Calculated properties

CdAg2GeS4 (I-4, tetragonal), +0.75% biaxial strain parallel to (001) by DFT (r2SCAN) => strain energy 0.368 meV/atom, avg. in-plane stress (+ = tension) 0.338 GPa